DFT results

formula & case & method & remark & result \\
\hline
α-cristobalite SiO2(101) with a single-silanol density of 4.9 nm⁻² & reaction O-H* + Mg(EtCp)2 → O-Mg(EtCp)* + EtCpH (first ligand exchange), periodic cell with a 1.63 nm² cross section & r2SCAN+rVV10 & not checked against measurements; a ligand has slipped in that state & adsorption energy before reaction (negative if bound) -1.03 eV \\
Si(100)-(2×1), with one Cl on each dimer atom & etch step Cl2(g) → Cl (held as an anion, near the surface but with no covalent bond to it) + Cl (on the site's own Si and its neighbour Ge), with the surface's Si-Ge parted (the first reaction of Cl2 near the Si-Ge back bond of (*Ge)2(*GeCl)SiCl; Ge in place of three of the site's Si neighbours), 1.18 nm² cell & HSE06-D3(BJ)//r2SCAN+rVV10 & not checked against measurements & adsorption energy before reaction (negative if bound) -0.21 eV; reaction energy (from the separated reactants to the product) 0.09 eV \\